First-principles data

hydroxylated monoclinic HfO2(-111), with 2.3 terminal OH and 2.3 bridging OH per nm², surface Hf atom (bonded to 6 O, and to O of the adsorbate; 2.0 Å below the adsorbate-free surface's top heavy atom) beside the adsorbed product of the step O-HfI3* + H2O → O-HfI2(OH)* + HI (earlier: HfI4 binds at O-H and loses I as HI), coverage 0.76 per nm² | HSE06 ΔSCF on r2SCAN+rVV10 geometries (remark: its lab check passed, but had no case like this; its calibration, in a metal, may not carry over; the product may have lower forms; less sure for a transition metal in a compound) | core-level Hf 4f7/2 binding energy (from the vacuum level of the adsorbate-free surface, calibrated to one measured line) 21.41 eV